Simulation summary

- InPSeS₃ [P1, No. 1]: r2SCAN+rVV10 shifted to the HSE06 gap direct absorption edge (α = 1 μm⁻¹) 3.38 eV, computed blueshift of the absorption onset from the bandgap 0.29 eV, direct absorption edge (α = 10 μm⁻¹) 3.69 eV, direct-transition absorption coefficient α(589 nm) 0.00 per μm, ideal solar cell efficiency for a 0.5 μm thick absorber with direct absorption only 1.8 %
- C₈H₇NO₃ [Pc, No. 7]: r2SCAN+rVV10 shifted to the HSE06 gap direct absorption edge (α = 1 μm⁻¹) 4.05 eV, computed blueshift of the absorption onset from the bandgap 0.00 eV, direct absorption edge (α = 10 μm⁻¹) 4.06 eV, direct-transition absorption coefficient α(589 nm) 0.00 per μm, ideal solar cell efficiency for a 0.5 μm thick absorber with direct absorption only 0.0 %
- NaPbP₃O₉ [P1̄, No. 2]: r2SCAN shifted to the HSE06 gap with spin–orbit coupling direct absorption edge (α = 1 μm⁻¹) 5.66 eV, computed blueshift of the absorption onset from the bandgap 0.05 eV, direct absorption edge (α = 10 μm⁻¹) 5.84 eV, direct-transition absorption coefficient α(589 nm) 0.00 per μm, ideal solar cell efficiency for a 0.5 μm thick absorber with direct absorption only 0.0 %
- C₁₂H₈O₄Pb [C2/c, No. 15]: r2SCAN+rVV10 shifted to the HSE06 gap direct absorption edge (α = 1 μm⁻¹) 2.81 eV, computed blueshift of the absorption onset from the bandgap 0.07 eV, direct absorption edge (α = 10 μm⁻¹) 3.01 eV, direct-transition absorption coefficient α(589 nm) 0.00 per μm, ideal solar cell efficiency for a 0.5 μm thick absorber with direct absorption only 6.6 %
- SrAlH4I [C2/m]: r2SCAN shifted to the HSE06 gap direct absorption edge (α = 1 μm⁻¹) 5.07 eV, computed blueshift of the absorption onset from the bandgap 0.65 eV, direct absorption edge (α = 10 μm⁻¹) 5.30 eV, direct-transition absorption coefficient α(589 nm) 0.00 per μm, ideal solar cell efficiency for a 0.5 μm thick absorber with direct absorption only 0.0 %
- C₁₀H₁₀Cl₂N₂ [P1̄, No. 2]: r2SCAN+rVV10 shifted to the HSE06 gap direct absorption edge (α = 1 μm⁻¹) 4.58 eV, computed blueshift of the absorption onset from the bandgap 0.05 eV, direct absorption edge (α = 10 μm⁻¹) 4.61 eV, direct-transition absorption coefficient α(589 nm) 0.00 per μm, ideal solar cell efficiency for a 0.5 μm thick absorber with direct absorption only 0.0 %
- Sn₃F₈ [P2₁/c, No. 14]: r2SCAN+rVV10 shifted to the HSE06 gap direct absorption edge (α = 1 μm⁻¹) 4.70 eV, computed blueshift of the absorption onset from the bandgap 0.20 eV, direct absorption edge (α = 10 μm⁻¹) 4.85 eV, direct-transition absorption coefficient α(589 nm) 0.00 per μm, ideal solar cell efficiency for a 0.5 μm thick absorber with direct absorption only 0.0 %
- CsGeH₃ [Pnma, No. 62]: r2SCAN shifted to the HSE06 gap direct absorption edge (α = 1 μm⁻¹) 3.50 eV, computed blueshift of the absorption onset from the bandgap 0.09 eV, direct absorption edge (α = 10 μm⁻¹) 3.86 eV, direct-transition absorption coefficient α(589 nm) 0.00 per μm, ideal solar cell efficiency for a 0.5 μm thick absorber with direct absorption only 1.2 %
- CaAlNbO₅ [C2/c, No. 15]: r2SCAN shifted to the HSE06 gap direct absorption edge (α = 1 μm⁻¹) 5.03 eV, computed blueshift of the absorption onset from the bandgap 0.24 eV, direct absorption edge (α = 10 μm⁻¹) 5.34 eV, direct-transition absorption coefficient α(589 nm) 0.00 per μm, ideal solar cell efficiency for a 0.5 μm thick absorber with direct absorption only 0.0 %
- K₂TlGaF₆ [R3̄, No. 148]: r2SCAN shifted to the HSE06 gap direct absorption edge (α = 1 μm⁻¹) 6.18 eV, computed blueshift of the absorption onset from the bandgap 0.28 eV, direct absorption edge (α = 10 μm⁻¹) 6.27 eV, direct-transition absorption coefficient α(589 nm) 0.00 per μm, ideal solar cell efficiency for a 0.5 μm thick absorber with direct absorption only 0.0 %
- MgGeS₃ [C2/m, No. 12]: r2SCAN+rVV10 shifted to the HSE06 gap direct absorption edge (α = 1 μm⁻¹) 3.01 eV, computed blueshift of the absorption onset from the bandgap 0.30 eV, direct absorption edge (α = 10 μm⁻¹) 3.91 eV, direct-transition absorption coefficient α(589 nm) 0.00 per μm, ideal solar cell efficiency for a 0.5 μm thick absorber with direct absorption only 4.3 %
- α-SnF₂: r2SCAN shifted to the HSE06 gap direct absorption edge (α = 1 μm⁻¹) 4.35 eV, computed blueshift of the absorption onset from the bandgap 0.41 eV, direct absorption edge (α = 10 μm⁻¹) 4.47 eV, direct-transition absorption coefficient α(589 nm) 0.00 per μm, ideal solar cell efficiency for a 0.5 μm thick absorber with direct absorption only 0.0 %
- SrSbAsO₆ [P312, No. 149]: r2SCAN shifted to the HSE06 gap direct absorption edge (α = 1 μm⁻¹) 5.50 eV, computed blueshift of the absorption onset from the bandgap 0.45 eV, direct absorption edge (α = 10 μm⁻¹) 5.97 eV, direct-transition absorption coefficient α(589 nm) 0.00 per μm, ideal solar cell efficiency for a 0.5 μm thick absorber with direct absorption only 0.0 %
- Rb₂Li₂ThSe₄ [C2/m, No. 12]: r2SCAN+rVV10 shifted to the HSE06 gap direct absorption edge (α = 1 μm⁻¹) 3.23 eV, computed blueshift of the absorption onset from the bandgap 0.29 eV, direct absorption edge (α = 10 μm⁻¹) 3.69 eV, direct-transition absorption coefficient α(589 nm) 0.00 per μm, ideal solar cell efficiency for a 0.5 μm thick absorber with direct absorption only 2.8 %
- RbBi₃O₄I₂ [Amm2, No. 38]: r2SCAN shifted to the HSE06 gap direct absorption edge (α = 1 μm⁻¹) 3.03 eV, computed blueshift of the absorption onset from the bandgap 0.44 eV, direct absorption edge (α = 10 μm⁻¹) 3.62 eV, direct-transition absorption coefficient α(589 nm) 0.00 per μm, ideal solar cell efficiency for a 0.5 μm thick absorber with direct absorption only 3.5 %
- Au2O(SeO3)2 [Pba2]: r2SCAN+rVV10 shifted to the HSE06 gap direct absorption edge (α = 1 μm⁻¹) 3.42 eV, computed blueshift of the absorption onset from the bandgap 0.42 eV, direct absorption edge (α = 10 μm⁻¹) 4.00 eV, direct-transition absorption coefficient α(589 nm) 0.00 per μm, ideal solar cell efficiency for a 0.5 μm thick absorber with direct absorption only 2.0 %
- Sr₄SnO₆ [R3̄c, No. 167]: r2SCAN shifted to the HSE06 gap direct absorption edge (α = 1 μm⁻¹) 4.86 eV, computed blueshift of the absorption onset from the bandgap 0.17 eV, direct absorption edge (α = 10 μm⁻¹) 5.71 eV, direct-transition absorption coefficient α(589 nm) 0.00 per μm, ideal solar cell efficiency for a 0.5 μm thick absorber with direct absorption only 0.0 %
- RbAcGeO₄ [P2₁/m, No. 11]: r2SCAN shifted to the HSE06 gap direct absorption edge (α = 1 μm⁻¹) 5.31 eV, computed blueshift of the absorption onset from the bandgap 0.13 eV, direct absorption edge (α = 10 μm⁻¹) 6.26 eV, direct-transition absorption coefficient α(589 nm) 0.00 per μm, ideal solar cell efficiency for a 0.5 μm thick absorber with direct absorption only 0.0 %
- Na₂LiMnF₆ [P2₁/c, No. 14]: r2SCAN+U shifted to the HSE06 gap direct absorption edge (α = 1 μm⁻¹) 3.69 eV, computed blueshift of the absorption onset from the bandgap 0.11 eV, direct absorption edge (α = 10 μm⁻¹) 6.27 eV, direct-transition absorption coefficient α(589 nm) 0.00 per μm, ideal solar cell efficiency for a 0.5 μm thick absorber with direct absorption only 0.5 %
- Rb₃CoO₄ [Imm2, No. 44]: r2SCAN+U shifted to the HSE06 gap direct absorption edge (α = 1 μm⁻¹) 3.02 eV, computed blueshift of the absorption onset from the bandgap 0.00 eV, direct absorption edge (α = 10 μm⁻¹) 3.30 eV, direct-transition absorption coefficient α(589 nm) 0.00 per μm, ideal solar cell efficiency for a 0.5 μm thick absorber with direct absorption only 4.0 %
- KPaBr₅ [C2/c, No. 15]: r2SCAN+rVV10 shifted to the HSE06 gap direct absorption edge (α = 1 μm⁻¹) 4.44 eV, computed blueshift of the absorption onset from the bandgap 1.21 eV, direct absorption edge (α = 10 μm⁻¹) 5.78 eV, direct-transition absorption coefficient α(589 nm) 0.00 per μm, ideal solar cell efficiency for a 0.5 μm thick absorber with direct absorption only 0.2 %
- BiMoO₄F [C2/m, No. 12]: r2SCAN shifted to the HSE06 gap direct absorption edge (α = 1 μm⁻¹) 4.75 eV, computed blueshift of the absorption onset from the bandgap 0.15 eV, direct absorption edge (α = 10 μm⁻¹) 4.94 eV, direct-transition absorption coefficient α(589 nm) 0.00 per μm, ideal solar cell efficiency for a 0.5 μm thick absorber with direct absorption only 0.0 %
- CdFeF₅ [C2/c, No. 15]: r2SCAN+U shifted to the HSE06 gap direct absorption edge (α = 1 μm⁻¹) 4.90 eV, computed blueshift of the absorption onset from the bandgap 0.33 eV, direct absorption edge (α = 10 μm⁻¹) 5.99 eV, direct-transition absorption coefficient α(589 nm) 0.00 per μm, ideal solar cell efficiency for a 0.5 μm thick absorber with direct absorption only 0.0 %
- KTl₂Sc₃F₁₂ [R3̄m, No. 166]: r2SCAN shifted to the HSE06 gap with spin–orbit coupling direct absorption edge (α = 1 μm⁻¹) 6.72 eV, computed blueshift of the absorption onset from the bandgap 0.18 eV, direct absorption edge (α = 10 μm⁻¹) 6.79 eV, direct-transition absorption coefficient α(589 nm) 0.00 per μm, ideal solar cell efficiency for a 0.5 μm thick absorber with direct absorption only 0.0 %